LAK on r2SCAN geometries predicts that an O atom (bonded to 2 Ga and 1 Zn; 3.41 Å from the defect) at an O vacancy with one H 3.5 Å away (charge -1; as H on metal; the missing O was bonded to 3 In and 1 Zn; the metals nearest to the vacant site are Zn at 1.5 Å, Zn at 1.7 Å, Zn at 1.8 Å, Zn at 2.4 Å and Zn at 3.2 Å) in amorphous InGaZnO4 (remark: such values missed their lab check; a learned potential made the glass; metals trap two of the electrons, and in HSE06 such forms are almost never as stable as charge +1; includes a lasting rearrangement of the glass) has a NQCC C_Q for ¹⁷O of 3.39 MHz.
HSE06 ΔSCF on r2SCAN geometries gives a Ga atom (neighbours O at 1.84, 1.85, 1.90 and 1.91 Å; nearest metal In at 2.96 Å) in amorphous indium gallium zinc oxide with an atomic ratio of In:Ga:Zn = 10:1:1 (defect-free, quenched sample 7) (remark: not checked against measurements; a learned potential made the glass) a Ga 2p BE shift vs. mean Ga BE of the defect-free film of 0.14 eV.
r²SCAN gives one impact of a neutral 5 eV Cl atom on TiN(100) surface without adsorbates (incident along the normal, aimed at a point 0.1 Å from the highest Ti atom, on a line that passes 0.10 Å from Ti 0.2 Å below the top and 0.10 Å from N 2.2 Å below the top, slab at 0 K) (remark: not checked against measurements; one trajectory, not a mean) a net energy change after the Cl impact: relaxed slab with the Cl plus whatever left it at rest, minus pristine slab plus free Cl of -4.04 eV.
PBEsol on HSE06 geometries predicts that the O_{C}–Sc_{Si} complex in 4H-carborundum (4H polytype, charge 0, spin 1/2, on the hexagonal site of C and the quasi-cubic site of Si, about C1 symmetry, nucleus: Sc with 1 O at 2.05 Å and 3 C at 2.11 to 2.15 Å, part of the defect, 3.05 Å from the atom with the most spin) (remark: not checked against measurements) has a nuclear quadrupole coupling constant of ⁴⁵Sc of 14.0 MHz.
r2SCAN + harmonic transition-state theory predicts that an extra O atom in amorphous Ni50Zr50 (mean over cells, no tunneling) (remark: not checked against measurements; a site's energy may be too low, if the glass itself settled; a most stable site has a host atom moved to another place, and a lower one may have been missed; for H in metallic glasses such barriers are mostly above the measured ones; a learned potential made the glass; may be off by several orders of magnitude) has a base-10 logarithm of the diffusivity in m²/s at 25 °C of -36.2, a base-10 logarithm of the diffusivity in m²/s at 100 °C of -30.3 and a base-10 logarithm of the diffusivity in m²/s at 400 °C of -19.7.
harmonic transition-state theory on rev-vdW-DF2 gives the reaction ZrCpCl3* + H* → ZrCpCl2* + HCl* on Si-terminated ZrSi2(021) (axes c < a < b) (remark: this method missed its lab check on barriers; the barrier may be too low, as DFT didn't follow the whole path) a log10(k_f/s⁻¹) at 200 °C, per site at unit coverages of -6.9, a log10(k_f/s⁻¹) at 300 °C, per site at unit coverages of -3.4, a log10(k_f/s⁻¹) at 400 °C, per site at unit coverages of -0.9 and a log10 of the reverse reaction rate per site in s⁻¹ at unit coverages and 300 °C of 4.7.
TASK on r2SCAN+rVV10 geometries gives HfS2(P-3m1):Br_S 5.56%, 1.7×10²¹ cm⁻³ (bulk layered crystal, periodic array of neutral dopants, at the undoped r2SCAN+rVV10 lattice, no spin-orbit coupling) (remark: not checked against measurements) a magnetic moment per dopant atom of 0.11 μB, a magnetic moment of the bromine atom of 0.00 μB and a spin magnetic moment on the atoms coordinating Br of 0.03 μB.
HSE predicts that Pt_{Mg} in rock-salt magnesium monoxide (charge -1, spin 1/2, about D4h symmetry, nucleus: Pt with 6 O at 2.24 to 2.45 Å, part of the defect and with the most spin) has a spin-up minus spin-down electron count in the atom's Voronoi cell of 0.747 electrons, an atomic s spin population ρ_s (PAW sphere) of -0.008 electrons, an atomic p spin population ρ_p (PAW sphere) of 0.001 electrons and an integrated d spin density inside the atomic PAW sphere of 0.766 electrons.